First-principles data

Formula	Space group	Functional	Remark	Excess enthalpy over a mechanical mixture of C2/c CsInBr2 and C2/c RbInBr2 [meV/atom]
CsRbIn2Br4	C2	DFT-HSE06	doubtful: it relaxed to a cell whose proportions differ from the given one's by over 8%	3.796